First-principles data

Task: estimate the PBEsol on r2SCAN geometries result for Na substituting for Cu in amorphous Cu50Ta50 (average over sites) (remark: not checked against measurements; a learned potential made the glass; only 1 site gave a value; sites were chosen for an easy hop of the host's atom).
Answer: barrier to hop into a neighbouring Cu vacancy 0.46 eV

Task: estimate the r2SCAN+rVV10 result for the reaction Si-O + H2 → Si-H + H-O of one molecule with one Si-O bond in low-k organosilicate glass (SiCOH) with a 1:1 CH3:Si ratio (Si22C22O33H66 supercell) (for one representative 1.63 Å Si–O bond, attacked Si coordinated by 3 O and 1 C, leaving O by 2 Si, Si–O–Si angle 133°) (remark: not checked against measurements; the glass is a bond-switching model).
Answer: energy of the molecule beside the bond before it reacts (relative to the free gas and the empty glass) 0.14 eV

Q: What does DD-RSH-CAM give for a F_i center in zircon-type HfSiO4 (remark: a lower state may be missing; the guest may have taken a host atom's site; this method missed its lab check)?
A: The transition level above valence band (+3/+2) is 0.41 eV and the transition level below conduction band (+3/+2) is 8.45 eV.

Task: estimate the rev-vdW-DF2 result for CH2CH adsorbed on Si-terminated NiSi2(111) (remark: this method missed its lab check).
Answer: formation energy (against CH4(g) and H2(g)) 1.94 eV

Task: estimate the r2SCAN-D4//ωB97X-D3(BJ) result for the gas-phase abstraction InCl3 + SiH3 → InCl2 + SiH3Cl.
Answer: reaction enthalpy at 298 K -94.8 kJ/mol

Task: estimate the detailed balance with unit sticking on rev-vdW-DF2 result for MoF3 adsorbed on Mo/N-terminated β-Mo2N(001) (remark: this method missed its lab check on binding energies).
Answer: log10 of the desorption rate constant in s⁻¹ (200 °C) -31.4, log10 of the desorption rate constant in s⁻¹ (300 °C) -22.7 and log10 of the desorption rate constant in s⁻¹ (400 °C) -16.6

Q: What does transition-state theory on optB88-vdW//r2SCAN+rVV10 give for the reaction O-H* + CoCp(CO)2 → O-Co(CO)2* + CpH (CoCp(CO)2 = dicarbonyl(cyclopentadienyl)cobalt) on amorphous Al2O3 with 7.2 OH/nm² (1.11 nm² slab cell, gas phase at 10 Pa) (remark: r2SCAN+rVV10 missed its lab check on sticking probabilities; includes a surface proton's move; one patch of a glass that a learned potential made; the slab has a lower form)?
A: The Arrhenius activation energy of the reaction from the adsorbed state (250 °C) is 1.15 eV and the log10 of the rate constant of the reaction from the adsorbed state in s⁻¹ (250 °C) is 1.8.

Q: What does r2SCAN + dilute-defect thermodynamics give for an Al_Cu center in Cu3Al [Pmmn] (mm2 site, 2 equivalent positions per conventional cell, b axis longer than a) (remark: not checked against measurements)?
A: The effective (Arrhenius) formation energy at 300 °C (stoichiometric crystal) is 0.39 eV, the effective (Arrhenius) formation energy at 300 °C (0.2 at.% excess Al) is 0.03 eV and the effective (Arrhenius) formation energy at 300 °C (0.2 at.% excess Cu) is 0.74 eV.